formula  space group  case  theory  remark  vacuum work function [eV]
PdAuSn6Sb2(100) surface  C2, no. 5  5.8 Å thin film  r2SCAN meta-GGA  doubtful: the cells may differ in a second way, such as a distortion that only some of them made, so their differences needn't come from the stated change  3.96
SrScHfPt2(100) surface  I-4m2, no. 119  4.5 Å thin film  mBEEF  -  3.02
Ru2CoNi  R-3m  (11-20) surface, 5.2 Å film  r2SCAN meta-GGA  doubtful  4.41
WCo3Al2(110) surface  P4/mmm, no. 123  3.9 Å thin film  optPBE-vdW  doubtful  4.80
BaAl2Ge2(100) surface  I4/mmm, no. 139  6.4 Å thin film  DFT-LDA  -  4.17
LaFeSi2(001) surface  Cmcm, no. 63  4.0 Å thin film  r2SCAN meta-GGA  doubtful  3.62
VCl3  C2/m  sheet, 1 layer  rVV10  -  6.11
BaFeRhAs2(100) surface  I-4m2, no. 119  6.0 Å thin film  mTASK  -  2.74